At the r²SCAN level, the (100) surface plane of tetragonal Bi2NiSm5 (I4/mcm) shows an E_vac − E_F of 3.54 eV.